LaCu2Zn10 (space group P-1, triclinic), neutral copper vacancy defect (VCu), periodic cell with 26 atoms by HSE06 => density of electronic states g(E) within roughly 0.4 eV on either side of the Fermi level 0.311 states/eV per atom
Sc4Ir7Ge6 (space group Im-3m, cubic), zinc at the germanium position (ZnGe), 1 of 12 replaced by r²SCAN => energy of substitution 0.99 eV
ordered Sn0.1Ge0.3Si0.6 (space group Cm, monoclinic), neutral silicon vacancy defect (VSi) (site 5 of 6), periodic cell with 30 atoms by WC => computed E_LUMO − E_HOMO 0.000 eV
Ta2AlO6 (space group P42/mnm, tetragonal) by TASK => computed band-gap energy 0.00 eV
PdPt5Ge3 (space group Amm2, orthorhombic) by r²SCAN => volume per atom 15.4 Å^3/atom
Hf5S5Se3Te2 (space group Cm), neutral Se-on-Te antisite (site 1 of 2), 30-atom cell, from the pure elements by optB88-vdW (remark: doubtful: it includes the strain energy of another functional's geometry) => E_form -0.96 eV
Na3TaS4 (space group I-42m), (100) surface, 15.4 Å film by r2SCAN+SOC (remark: doubtful: it includes the strain energy of another functional's geometry) => surface formation energy 0.41 J/m2
RuAl8, (100)-cut slab, thickness ≈ 13 Å, indexed as {110} in the underlying cubic cell, Co substituted for the outermost Al by HISS (remark: doubtful) => work function Φ 4.42 eV
Mg2Rh5GaB2 (space group P4/mbm), Al substituting for B, 1 in 8 by r²SCAN => a-axis length 9.387 angstrom, unit-cell parameter c 2.942 angstrom, average distance from the dopant site to its 6 nearest neighbors 2.319 angstrom, change in cell volume per atom 2.215 %
RbAg3CdC6N6 (space group P312), neutral Li interstitial, 34-atom cell by HSE06 => computed E_LUMO − E_HOMO 0.000 eV
Sc2PbHfO6 (space group R3, rhombohedral), cadmium at the scandium position (CdSc) (site 2 of 2), 1 of 8 replaced by HSE06 (remark: doubtful: it includes the strain energy of another functional's geometry) => energy of substitution 7.90 eV
chalcopyrite-type zinc silicon diphosphide, rhodium at the silicon position (RhSi), 1 of 8 replaced by r²SCAN => total spin magnetic moment of the cell 0.998 μ_B, largest local spin magnetic moment μ_spin 0.352 μ_B
VW, (100)-cut slab, thickness: approx. 8 Å by BEEF-vdW => work function Φ 3.98 eV
Ca4Pt3Ag (space group R-3m, rhombohedral) by PBEsol => B0 70 GPa
ZrHf2Se6 (space group P-31m) by SevenNet-0+D3(BJ) (machine-learned potential) => G_VRH 19.46 GPa, Hill Young's modulus EH 49.41 GPa, c11 95.98 GPa, c12 30.69 GPa, c13 14.55 GPa, c33 42.20 GPa
Ag2Ti2HfS6 (space group P-31m) by r²SCAN => a-axis length 6.110 angstrom, unit-cell parameter c 6.533 angstrom
YSc2InC (space group P4/mmm) by r²SCAN => c33 214.4 GPa, c44 72.10 GPa, Poisson's ratio νH in the Hill approximation 0.172, polycrystalline longitudinal elastic wave velocity vl 6.390 km/s, polycrystalline shear wave velocity 4.020 km/s, θD from the mean sound velocity 481.7 K
Sr4CrMoO8 (space group Cmmm, orthorhombic) by r²SCAN => theoretical density 5.458 g/cm^3, ⟨dNN⟩ 2.109 angstrom, a-axis length 5.461 angstrom, unit cell dimension b 12.67 angstrom, unit-cell parameter c 5.511 angstrom, average distance between Mo and its 6 nearest neighbours 1.963 angstrom
Ba3Ca (space group P4/mmm), (110) surface, 10.1 Å film by PBEsol => work function Φ 2.50 eV
ordered SnS1.75Te0.25 (space group Pm, monoclinic) by rVV10 => B0 34 GPa
FeCoPt4Ni2 (space group I4/mmm, tetragonal), (100) slab, slab thickness = 7.6 Å by PBEsol => surface formation energy 2.52 J/m2
Hf4ZrSSe9 (space group P3m1, trigonal), neutral hafnium vacancy defect (VHf) (site 1 of 4), pure-element reservoirs, 45-atom supercell by r2SCAN+D3(BJ) => E_form 8.19 eV
TiCoSi (space group P21/m, monoclinic) by PBEsol+SOC => density of electronic states g(E) within roughly 0.4 eV on either side of the Fermi level 0.750 states/eV per atom
LiScIrSb (space group F-43m, cubic), (110) slab, slab thickness = 6.8 Å by r2SCAN+D3(BJ)-ATM => work function Φ 2.56 eV
Rh5Al, (101)-cut slab, thickness ≈ 11 Å, indexed as {331} in the underlying cubic cell, Co substituted for the outermost Rh by HSE06 => net magnetization 0.54 μB/atom
Ni7PdPt8 (space group I4/mmm, tetragonal), mid pair by PBEsol => density of electronic states g(E) within roughly 0.4 eV on either side of the Fermi level 1.520 states/eV per atom, spin polarization around the Fermi energy -31.11 %, total spin magnetic moment of the cell 14.56 μ_B, largest local spin magnetic moment μ_spin 0.709 μ_B, binding energy Eb of the defect pair (negative for attraction) -0.003 eV
MgLi2SiS4 (space group I-42m, tetragonal) by r²SCAN => c33 56.31 GPa, c44 25.70 GPa, Poisson's ratio νH in the Hill approximation 0.302, polycrystalline longitudinal elastic wave velocity vl 6.105 km/s, polycrystalline shear wave velocity 3.253 km/s, θD from the mean sound velocity 398.0 K
AgCdInS3 (space group Cm, monoclinic), (010) slab, slab thickness = 8.1 Å by PET-OMat-S (machine-learned potential) => surface formation energy 0.31 J/m2
Ti2Ge (space group I4/mcm), (101) surface, 7.8 Å film by HISS => work function Φ 3.59 eV
Au (space group Im-3m), Co substituting for Au, 6.25% Co by r²SCAN => largest local spin magnetic moment μ_spin 2.115 μ_B
La2NiZnO6 (space group C2/m), neutral La vacancy, 40-atom cell by HSE06 (remark: doubtful) => computed max. energy gap near EF 0.610 eV, total spin magnetic moment of the cell 3 μ_B
Ru3Ir2Ni (space group P3m1, trigonal), (11-20) slab, slab thickness = 4.0 Å by r²SCAN => ⟨dNN⟩ 2.432 angstrom, geometric slab thickness excluding atomic radii 2.470 angstrom, minimum atomic pair distance r_min 2.356 angstrom